DFT results

Lu- and Nb-codoped o-HfO₂ (Pca2₁), Lu at 12.5% and Nb at 12.5% of the cation sublattice, zero pressure, one Hf₂₄Lu₄Nb₄O₆₄ SQS by PBEsol -> mean static permittivity (at fixed strain) 24.4, static permittivity along the long axis a (at fixed strain) 21.8, static permittivity along b (at fixed strain) 27.1, static permittivity along the polar axis c (at fixed strain) 24.2
a-InZnO (In:Zn = 1:5), Zn atom (bonded to 3 O; to 4 O without the defect; 3.06 Å from the defect) at an O vacancy holding one H (charge -1; as H on metal; the missing O was bonded to 1 In and 3 Zn; nearest metals Zn at 1.8 Å, Zn at 2.2 Å, In at 2.3 Å, Zn at 2.5 Å and Zn at 3.1 Å) by r2SCAN (remark: such values missed their lab check; a learned potential made the glass; it may ionize in a larger cell; metals trap two of the electrons, and in HSE06 such forms are almost never as stable as charge +1) -> quadrupole coupling C_Q of ⁶⁷Zn 43.0 MHz, field-gradient asymmetry η 0.70
SiI₃OCH₃ on Si-terminated NbSi₂(10-12) by rev-vdW-DF2 (remark: this method missed its lab check on binding energies) -> harmonic free energy of adsorption at 10 Pa (200 °C) 0.61 eV, harmonic free energy of adsorption at 10 Pa (300 °C) 0.90 eV, harmonic free energy of adsorption at 10 Pa (400 °C) 1.18 eV
the gas-phase oxidative addition Ru(tmm)(CO)2 + SiH4 → RuH(SiH3)(tmm)(CO)2, tmm: trimethylenemethane by ωB97X-D3(BJ) -> Hirshfeld charge on the Ru in the first reactant 0.34 e, Si-H distance (reacting bond in the second reactant) 1.48 Å, Si-H Mayer bond order (reacting bond in the second reactant) 0.96, Hirshfeld charge on the Si in the second reactant 0.29 e
HfBr₄ adsorbate on a bare m-WO₃(001) slab, molecular adsorbate, areal density 0.92 nm⁻² by RPBE-D3//r²SCAN+rVV10 (remark: not checked against measurements) -> adsorption energy (negative if bound) -1.04 eV
O vacancy occupied by a single H atom in amorphous In-Ga-Zn-O (In:Ga:Zn = 3:1:1) by r2SCAN (remark: a learned potential made the glass; not checked against measurements) -> standard deviation over sites of the reaction energy per H of filling the vacancy from H2 gas (charge 0 when empty and +1 when filled, Fermi level at the conduction band minimum) 0.39 eV, standard deviation over sites of the reaction energy per H of filling the vacancy from H2 gas (charge +2 when empty and +1 when filled, Fermi level at the conduction band minimum) 0.41 eV
interstitial H in amorphous InGaZnO4 (cooled at 3 K/ps), charge -1, as a hydroxyl whose O is bonded to Zn at 1.99 Å, Zn at 2.07 Å, Zn at 2.08 Å, with the next O 1.87 Å from H by r2SCAN (remark: a learned potential made the glass; this method's wavenumbers just missed their lab check) -> harmonic O-H stretch wavenumber 3303 cm-1, O-H bond length 0.988 Å, Bader charge of H 0.61 e
dissociation of adsorbed SiCl₄ into adsorbed SiCl₃ and an adsorbed Cl atom on Si-terminated IrSi(011) (axes b < a < c) by rev-vdW-DF2 (remark: not checked against measurements) -> reaction energy (each species adsorbed separately) -1.71 eV
CF2 adsorbed on bare Co(0001), coverage 1.19 per nm², intact by r²SCAN+rVV10 (remark: this method missed its lab check; at best metastable, as a reacted form is lower in r2SCAN+rVV10) -> adsorption energy (negative if bound) -2.39 eV
gas-phase dissociative electron attachment e⁻ + MoCl5(NHtBu) → MoCl4(NHtBu) + Cl⁻ by ωB97M-V//ωB97X-D3(BJ) (remark: not checked against measurements; far from the other functionals; the neutral has a lower form) -> thermochemical threshold energy at 0 K -2.63 eV
GaAs (F-43m) with Cd on 3.12% of the Ga sites (6.9×10²⁰ cm⁻³), periodic array of neutral dopants, at the undoped r2SCAN lattice, no spin-orbit coupling by TASK on r²SCAN geometries (remark: not checked against measurements) -> energy of the conduction valley at L relative to the band edge (undoped host) 0.337 eV, change on doping in the energy of the conduction valley at L relative to the band edge 0.019 eV
aqueous cleavage of the Ge-Ge bond of GeH3-GeH3 (a cluster model of germanium) by water, direct pathway with no adduct intermediate, in pure water, 3 extra water molecules treated explicitly by LC-ωPBE-D3(BJ)/SMD//B3LYP-D4 (remark: this method missed its lab check) -> Gibbs energy of the reactant complex relative to the separated reactants (25 °C) 20.6 kJ/mol, Gibbs energy of the intermediate relative to the separated reactants (with the bond broken and a new group on the center, 25 °C) 156.5 kJ/mol, Gibbs energy of the second transition state relative to the separated reactants (H transfer, 25 °C) 158.2 kJ/mol, Gibbs energy of the product complex relative to the separated reactants (25 °C) 33.8 kJ/mol